Calculated properties

| formula | symmetry | case | method | result | lab value |
|---|---|---|---|---|---|
| thallium hexafluoroantimonate (TlSbF6) | R-3, rhombohedral | - | HSE06 | calculated lowest direct band-gap energy E_dir 6.398 eV; directionally averaged hole effective mass (harmonic mean) 3.151 m_0; Hill shear modulus 5.09 GPa; E_VRH 13.09 GPa; single-crystal elastic constant C11 18.96 GPa; single-crystal elastic constant C12 7.23 GPa | - |
| Sc3As2S | Immm, orthorhombic | - | PBEsol | Hill shear modulus 64.76 GPa; E_VRH 159.0 GPa; Hill-averaged Poisson ratio 0.227; polycrystalline longitudinal sound velocity 6.291 km s⁻¹; transverse wave speed cT in a polycrystalline solid 3.737 km s⁻¹; θD^el 462.5 K | - |
| CaZn4Te5 | I-4m2, tetragonal | - | HISS | calculated bandgap energy 2.4 eV | - |
| ordered Ga0.25Al0.75As0.75Sb0.25 | Amm2, orthorhombic | - | MACE-MPA-0 (machine-learned potential) | atomic volume 25 Å3/atom | - |
| B19 TiPt | Pmma, orthorhombic | -2% (001) biaxial strain | HSE06 | calculated bandgap energy 0.0 eV | - |
| Nb2ZnC | P63/mmc, hexagonal | - | LAK | DOS near EF (about ±0.2 eV) 0.312 states/eV per atom | - |
| Cs2NaCdF6 | Fm-3m, cubic | - | MS1 | DOS near EF (about ±0.2 eV) 0.874 states/eV per atom | - |
| BaBSe3 | P1 | - | SevenNet-0 (machine-learned potential) | Hill shear modulus 6.37 GPa; E_VRH 16.89 GPa; Hill-averaged Poisson ratio 0.325; polycrystalline longitudinal sound velocity 2.394 km s⁻¹; transverse wave speed cT in a polycrystalline solid 1.219 km s⁻¹; θD^el 131.2 K | - |
| GaBP2 | R3m, rhombohedral | (10-10) in-plane biaxial strain of +1.5%, no out-of-plane cell relaxation | PBEsol | elastic strain energy 5.926 meV atom⁻¹; average of the two in-plane principal stresses (tension taken as positive) 4.159 GPa | - |
| InAuO2 | P63/mmc, hexagonal | - | HSE06 | calculated bandgap energy 1.1 eV | - |
| calcium nitride (Ca3N2) | P-3m1, trigonal | +2.4% (10-10) biaxial strain | evGW@r²SCAN | calculated bandgap energy 2.8 eV | unstrained Ca3N2 (α, anti-bixbyite, Ia-3): band gap = 1.55 eV |
| ordered MgGe0.5Si0.5P2 | I-4, tetragonal | - | r2SCAN | enthalpy of formation -0.5 eV atom⁻¹ | - |
| MgCd5S4Te2 | P1, triclinic | - | HSE06 | calculated bandgap energy 1.6 eV | - |
| HfIn3N4 | Pm-3m, cubic | -0.8% (110) biaxial strain | MACE-MPA-0 (machine-learned potential) | lowest zone-centre optic mode frequency (negative when imaginary) 68.58 cm^-1 | - |
| Ir2Zn3 | P-3m1, trigonal | - | BEEF-vdW | incompressibility 131 GPa | - |
| Ba2CoZnN | P4/mmm, tetragonal | - | HISS+SOC | DOS near EF (about ±0.2 eV) 0.476 states/eV per atom | - |
| LaCuGe3 | I4mm, tetragonal | - | PBEsol | intrinsic resistivity at 300 K 19 uOhm cm | - |
| Al5P3Bi2 | R3m, rhombohedral | - | PBEsol | single-crystal elastic constant C33 125.3 GPa; single-crystal elastic constant C44 25.11 GPa; Hill-averaged Poisson ratio 0.297; polycrystalline longitudinal sound velocity 4.789 km s⁻¹; transverse wave speed cT in a polycrystalline solid 2.573 km s⁻¹; θD^el 294.8 K | - |
| SrAg2PbCl6 | R-3, rhombohedral | [1-100] axis strained uniaxially by +0.75% | HSE06 | atomic volume 30 Å3/atom | - |
| Sc2SnTe | R3m, rhombohedral | - | HSE06 | lowest zone-centre optic mode frequency (negative when imaginary) 96.89 cm^-1 | - |
| TaPtGa | F-43m | - | PET-OMat-S (machine-learned potential) | atomic volume 19 Å3/atom | - |
| Al2O3 | R3m | +2.4% biaxial strain in the (10-10) plane | HSE06+BSE | index of refraction at 589 nm (excitons included) 1.847 | unstrained Al2O3 (sapphire, R-3c): refractive index = 1.769 (at 589.3 nm, 293 K) |
| MgCdZn3S5 | R3m | - | PBEsol | incompressibility 69 GPa | - |
| LaFe2Ge2 | I4/mmm, tetragonal | - | HSE06 | DOS near EF (about ±0.2 eV) 0.319 states/eV per atom | - |